Computed values

HSE06 ΔSCF on r2SCAN+rVV10 geometries predicts that a C atom (in C2H5; bonded to 2 H and C, and to Al of the surface) of reacted ZnEt2 (split into C2H5Zn (on O) and C2H5 (on Al)) on bare amorphous Al2O3 substrate (surface coverage 0.90 nm⁻²) (remark: its lab check passed, but had no case like this; one small patch, and a learned potential made the glass; other products may be lower) has a C 1s core ionization energy (relative to the vacuum level of the surface with no adsorbate, calibrated using one experimental peak) of 289.03 eV. PBEsol ΔSCF on r2SCAN+rVV10 geometries predicts that a C atom (bonded to 3 H and C; one of 3 alike) of intact adsorbed GaEt3 on clean Ge(100)-p(2×2) with buckled dimers (surface coverage 0.78 nm⁻²) (remark: its lab check passed, but had no case like this; at best metastable, as a reacted form is lower) has a C 1s core ionization energy (relative to the vacuum level of the surface with no adsorbate, calibrated using one experimental peak) of 288.88 eV. HSE06 ΔSCF on r2SCAN+rVV10 geometries gives a C atom (in CO2; bonded to 2 O, and to Si of the surface) of reacted CO2 (inserted into a surface Si-Si bond) on Si(100)-(2×1):H,NH2 with one of each on every dimer and all NH2 along the same edge of the row (surface coverage 0.85 nm⁻²) (remark: other products may be lower; less sure, as electrons probably drifted into a level that the hole pulls down) a C 1s core ionization energy (relative to the vacuum level of the surface with no adsorbate, calibrated using one experimental peak) of 291.85 eV. RPBE ΔSCF on r2SCAN+rVV10 geometries gives a C atom (in C8H24N4Ta; bonded to 3 H and N; one of 8 alike) of the adsorbed product of the step Ta(NMe2)5 → Ta(NMe2)4* + NMe2* on clean Ir(111) surface (surface coverage 0.98 nm⁻²) (remark: its lab check passed, but had no case like this; the product may have lower forms) a C 1s core-level binding energy (CLBE, Fermi-level reference, aligned to one measured peak) of 284.91 eV. PBEsol ΔSCF on r2SCAN+rVV10 geometries predicts that a C atom (bonded to O and Mo; C-O 1.21 Å, C-Mo 1.95 Å; one of 2 alike) of intact adsorbed Mo(CO)6 on clean AlN(10-10) (surface coverage 1.08 nm⁻²) (remark: its lab check passed, but had no case like this; a bond of the surface opens) has a C 1s core ionization energy (relative to the vacuum level of the surface with no adsorbate, calibrated using one experimental peak) of 290.74 eV. r2SCAN ΔSCF on r2SCAN+rVV10 geometries gives a C atom (in CH3Al; bonded to 3 H and Al) of the adsorbed product of the step AlMe2* → AlMe* + Me* (earlier: AlMe3 monomer dissociates at its bond to Me) on bare anatase TiO2(101) (coverage 0.86 per nm²) (remark: its lab check passed, but had no case like this; the product may have lower forms) a C 1s core ionization energy (relative to the vacuum level of the surface with no adsorbate, calibrated using one experimental peak) of 288.93 eV. r2SCAN ΔSCF on r2SCAN+rVV10 geometries predicts that a C atom (in CH3N; bonded to 3 H and N) of the adsorbed product of the step NMe2* → NMe* + CH3* (earlier: NMe2 is adsorbed alone) on bare Co(0001) (coverage 1.19 per nm²) (remark: its lab check passed, but had no case like this; the product may have lower forms) has a C 1s core-level binding energy (CLBE, Fermi-level reference, aligned to one measured peak) of 285.09 eV. RPBE ΔSCF on r2SCAN+rVV10 geometries predicts that a C atom (bonded to H, 2 C and Ru, and to Ru of the surface) of intact adsorbed RuCp2 on bare Ru(0001) (coverage 0.99 per nm²) (remark: its lab check passed, but had no case like this; partly dissociated, with a bond stretched by over 18%) has a C 1s core-level binding energy (CLBE, Fermi-level reference, aligned to one measured peak) of 284.31 eV. HSE06 ΔSCF on r2SCAN+rVV10 geometries gives a C atom (in C16H41HfN4; bonded to 2 H, N and C; C-N 1.48 Å, C-C 1.52 Å; one of 3 alike) of reacted Hf(NEt2)4 (turned into C16H41HfN4 (with H from the slab, on O)) on OH-terminated m-HfO2(-111) (terminal OH: 2.3 nm⁻², bridging OH: 2.3 nm⁻²) (surface coverage 0.57 nm⁻²) (remark: its lab check passed, but had no case like this; other products may be lower) a C 1s core ionization energy (relative to the vacuum level of the surface with no adsorbate, calibrated using one experimental peak) of 290.65 eV. HSE06 ΔSCF on r2SCAN+rVV10 geometries gives a C atom (bonded to 3 H and N; C-N 1.47 Å; one of 2 alike) of intact adsorbed Sn(NMe2)4 on clean GaAs(110) (surface coverage 0.74 nm⁻²) (remark: its lab check passed, but had no case like this; partly dissociated, with a bond stretched by over 18%) a C 1s core ionization energy (relative to the vacuum level of the surface with no adsorbate, calibrated using one experimental peak) of 290.08 eV. r2SCAN ΔSCF on r2SCAN+rVV10 geometries predicts that a C atom (in a molecule with no bond to the surface; bonded to 3 H and C) of intact adsorbed butanal on (101) surface of α-cristobalite SiO2 bearing 2.4 trimethylsiloxy and 2.4 OH groups per square nanometer (surface coverage 0.61 nm⁻²) (remark: its lab check passed, but had no case like this; one of several forms of this termination; at best metastable, as a reacted form is lower) has a C 1s core ionization energy (relative to the vacuum level of the surface with no adsorbate, calibrated using one experimental peak) of 290.13 eV. r2SCAN ΔSCF on r2SCAN+rVV10 geometries gives a C atom (bonded to 3 H and C; one of 4 alike) of intact adsorbed SiH2(NEt2)2 on clean Mo(110) surface (surface coverage 0.65 nm⁻²) (remark: its lab check passed, but had no case like this; at best metastable, as a reacted form is lower) a C 1s core-level binding energy (CLBE, Fermi-level reference, aligned to one measured peak) of 284.76 eV.